We ran ωB97X-D3(BJ) on gaseous SnH2(NH3)⁻ (doublet, in loosely held pieces, anion of: amminedihydridotin) and found that its Hirshfeld atomic charge of Sn is -0.53 e and its Hirshfeld spin density on Sn is 0.93.

When gaseous Sn(CF3) (name: (trifluoromethyl)tin) is calculated with ωB97X-D3(BJ), the Hirshfeld atomic charge of Sn is 0.28 e, the Hirshfeld charge of the trifluoromethyl group is -0.28 e, the Hirshfeld spin density on Sn is 0.94 and the Hirshfeld spin population of the trifluoromethyl group is 0.06.

We ran ωB97X-D3(BJ) on gaseous SnClI3⁻ (doublet, anion of: chlorotriiodotin) and found that its Hirshfeld atomic charge of Sn is 0.24 e, its Hirshfeld atomic charge of Cl is -0.31 e, its partial charge per I atom (Hirshfeld) is -0.31 e, its Hirshfeld spin density on Sn is 0.24, its Hirshfeld spin density on Cl is 0.04 and its Hirshfeld atomic spin population of each I is 0.24.

When gaseous SnCl2(NHMe2) (name: dichloro(dimethylamine)tin) is calculated with ωB97X-D3(BJ), the Hirshfeld atomic charge of Sn is 0.32 e, the partial charge per Cl atom (Hirshfeld) is -0.30 e and the Hirshfeld charge on the dimethylamine ligand is 0.28 e.

We ran ωB97X-D3(BJ) on gaseous SnMe3(NHMe)⁻ (doublet, anion of: trimethyl(methylamido)tin) (remark: the ion is at best metastable) and found that its Hirshfeld atomic charge of Sn is 0.24 e, its least positive Hirshfeld (stockholder) charge on one coordinated methyl group is -0.32 e, its q_max (Hirshfeld, single CH3 ligand) is -0.26 e, its Hirshfeld charge on the methylamido ligand is -0.40 e, its Hirshfeld spin density on Sn is 0.49 and its minimum Hirshfeld spin population on a single methyl ligand is 0.02.

When gaseous SnMe3(CH2Ph)⁻ (doublet, anion of: (benzyl)trimethyltin) is calculated with ωB97X-D3(BJ) (remark: the ion is at best metastable), the Hirshfeld atomic charge of Sn is 0.24 e, the least positive Hirshfeld (stockholder) charge on one coordinated methyl group is -0.30 e, the q_max (Hirshfeld, single CH3 ligand) is -0.24 e, the Hirshfeld charge on the benzyl ligand is -0.48 e, the Hirshfeld spin density on Sn is 0.45 and the minimum Hirshfeld spin population on a single methyl ligand is 0.01.

We ran ωB97X-D3(BJ) on gaseous SnMe2F⁺ (singlet, cation of: fluorodimethyltin) and found that its Hirshfeld atomic charge of Sn is 0.99 e, its Hirshfeld charge on each CH3 ligand is 0.13 e and its Hirshfeld atomic charge of F is -0.24 e.

When gaseous SnCl3(NC4H8)⁺ (doublet, cation of: trichloro(pyrrolidino)tin) is calculated with ωB97X-D3(BJ) (remark: the ion is at best metastable), the Hirshfeld atomic charge of Sn is 0.66 e, the partial charge per Cl atom (Hirshfeld) is -0.07 e, the Hirshfeld charge on the pyrrolidino ligand is 0.55 e, the Hirshfeld spin density on Sn is 0.03, the Hirshfeld atomic spin population of each Cl is 0.00 and the Hirshfeld spin population on the pyrrolidino ligand is 0.97.

When gaseous SnMeCl2⁺ (singlet, cation of: dichloro(methyl)tin) is calculated with ωB97X-D3(BJ), the Hirshfeld atomic charge of Sn is 0.86 e, the Hirshfeld fragment charge of the CH3 ligand is 0.17 e and the partial charge per Cl atom (Hirshfeld) is -0.01 e.

We ran ωB97X-D3(BJ) on gaseous SnF4(PMe3) (name: tetrafluoro(trimethylphosphine)tin) and found that its Hirshfeld atomic charge of Sn is 0.70 e, its lowest Hirshfeld (stockholder) charge at any one fluorine centre is -0.31 e, its most positive F net atomic charge by Hirshfeld partitioning is -0.29 e and its Hirshfeld charge on the trimethylphosphine ligand is 0.51 e.

When gaseous Sn(OH)2⁺ (doublet, cation of: dihydroxotin) is calculated with ωB97X-D3(BJ), the Hirshfeld atomic charge of Sn is 1.05 e, the Hirshfeld q(OH) per ligand is -0.02 e, the Hirshfeld spin density on Sn is 0.50 and the integrated spin density per hydroxyl ligand (Hirshfeld partitioning) is 0.25.

When gaseous SnF4(OMe2)⁻ (doublet, in loosely held pieces, anion of: (dimethyl ether)tetrafluorotin) is calculated with ωB97X-D3(BJ), the Hirshfeld atomic charge of Sn is 0.50 e, the lowest Hirshfeld (stockholder) charge at any one fluorine centre is -0.38 e, the most positive F net atomic charge by Hirshfeld partitioning is -0.34 e, the Hirshfeld spin density on Sn is 0.61, the lowest spin population on an individual fluorine atom from Hirshfeld analysis is 0.04 and the maximum Hirshfeld N_α − N_β on one F atom is 0.15.

When gaseous SnMe3(NHtBu) (name: (tert-butylamido)trimethyltin) is calculated with ωB97X-D3(BJ), the Hirshfeld atomic charge of Sn is 0.54 e, the Hirshfeld charge on each CH3 ligand is -0.12 e and the Hirshfeld charge on the tert-butylamido ligand is -0.17 e.

We ran ωB97X-D3(BJ) on gaseous SnS2⁺ (doublet, cation of: tin disulfide) and found that its Hirshfeld atomic charge of Sn is 0.81 e, its lowest Hirshfeld (stockholder) charge at any one sulfur centre is 0.00 e, its most positive S net atomic charge by Hirshfeld partitioning is 0.19 e, its Hirshfeld spin density on Sn is -0.02, its lowest spin population on an individual sulfur atom from Hirshfeld analysis is 0.14 and its maximum Hirshfeld N_α − N_β on one S atom is 0.88.

We ran ωB97X-D3(BJ) on gaseous SnH(NH2)⁺ (doublet, cation of: amidohydridotin) and found that its Hirshfeld atomic charge of Sn is 0.91 e, its Hirshfeld net atomic charge of the lone H substituent at the central Sn is 0.04 e, its Hirshfeld fragment charge of the amide (NH2) ligand is 0.05 e, its Hirshfeld spin density on Sn is 0.72, its Hirshfeld spin density on the terminal H of the central Sn atom is 0.20 and its Hirshfeld spin on NH2 is 0.08.

We ran ωB97X-D3(BJ) on gaseous Sn(allyl)2⁻ (doublet, rearranged, anion of: bis(allyl)tin) and found that its Hirshfeld atomic charge of Sn is -0.20 e and its Hirshfeld spin density on Sn is 0.83.